Computed values

compound  symmetry  case  functional  remark  surface energy per unit area [J/m2]  measured
V2MoPd  P4/mmm  (110) surface, 10.8 Å film  LDA  doubtful: it includes the strain energy of another functional's geometry  2.47  -
W5Ag3  Immm  (100) face, 8.3 Å thin film  MS1  doubtful: it includes the strain energy of another functional's geometry  2.64  -
LiSn3BiTe5  R3m  (11-20) face, 8.8 Å thin film  rev-vdW-DF2  doubtful: it includes the strain energy of another functional's geometry  0.41  -
CaMnNiP2  I-4m2  (100) face, 3.8 Å thin film  PBEsol+SOC  -  1.55  -
LaRuIrGa2  I-4m2  (100) face, 4.4 Å thin film  vdW-DF-cx  doubtful: it includes the strain energy of another functional's geometry  1.77  -
Fe2Co2PtNi  P-3m1  (10-10) face, 7.0 Å thin film  HSE06  doubtful: it includes the strain energy of another functional's geometry  2.64  -
Rb2CdF2Cl2  I4/mmm  (100) face, 11.4 Å thin film  LDA  doubtful: it includes the strain energy of another functional's geometry  0.43  -
AuCu4  Immm  (010) surface, 5.3 Å film  HSE06  doubtful: it includes the strain energy of another functional's geometry  1.29  Cu0.8Au0.2 (alloy): mean surface energy = 1.16 J/m² (1123 K)
MoCo3Ni4  I4/mmm  (100) face, 3.5 Å thin film  PBEsol  doubtful  2.74  -
MgScGa  Pnma  (001) face, 12.5 Å thin film  PBEsol  -  1.35  -
Pb4CdTe5  C2/m  (100) surface, 7.7 Å film  vdW-DF  doubtful: it includes the strain energy of another functional's geometry  0.42  -
Nb2Mo3Si10  Fmmm  (010) face, 8.0 Å thin film  HSE03  doubtful: it includes the strain energy of another functional's geometry  2.24  -
ordered TiIn0.5Al0.5  P4/mmm  (110) face, 8.1 Å thin film  WC  doubtful: it includes the strain energy of another functional's geometry  1.60  -
Ti2WRh  P4/mmm  (110) face, 6.6 Å thin film  PET-OMat-S (machine-learned potential)  -  2.34  -
CaO3  Aea2  (100) face, 11.3 Å thin film  MACE-MPA-0 (machine-learned potential)  -  0.49  -
CoNi2Al2  I4/mmm  (001) face, 7.2 Å thin film  EAM (force field)  -  2.01  -